Computed values

1. TlGaSeTe (space group R3m, No. 160): rev-vdW-DF2 theoretical E<sub>g</sub> 0.0 eV
2. alpha-quartz germanium dioxide, (0001) surface plane, 7.7 Å film: GGA-PBE γ<sub>surf</sub> 0.8 J m⁻²